First-principles data

[DFT (PBEsol)] Mo2Rh3Ag3 (space group Amm2): ρ(300 K) = 61 μΩ-cm
[optB86b-vdW] GaAl2BAs4 (space group R3m, rhombohedral) (remark: doubtful: it includes the strain energy of another functional's geometry): heat of formation = -0.2 eV atom⁻¹
[SevenNet-l3i5 (machine-learned potential)] MoPdNi2Ge2 (space group P4mm, tetragonal): bulk elastic modulus = 174 GPa
[hybrid DFT (HSE06)] Sc2Ru3Ir (space group R-3m, rhombohedral), lattice fixed to that of Sc2Fe3Ir: DOS within ~0.2 eV of EF = 0.533 states/eV per atom
[DFT (r2SCAN)] Ba2SrO3 (space group Cmcm, orthorhombic), under an applied pressure of 4.5 GPa: calculated Eg (direct) = 3.122 eV
[DFT (PBEsol)] CdInAlO4 (space group Imma, orthorhombic): Debye characteristic temperature from elastic data = 447.9 K
[AM05] RbLiTeO4 (space group I-4): mean electronic dielectric constant ε∞ = 2.592, direction-averaged n(0) = 1.610, Δn (ne − no) = 0.023
[DFT (r2SCAN)] W2TiSiC4 (space group P3m1, trigonal), (0001)-plane biaxial strain: +2%: length of lattice vector a = 3.267 angstrom, lattice parameter c = 10.81 angstrom, volumetric mass density = 8.174 g/cc, mean nearest-neighbor separation = 1.963 angstrom, minimum first-shell distance around W = 1.963 angstrom, maximum distance from W to its first-shell neighbors = 2.069 angstrom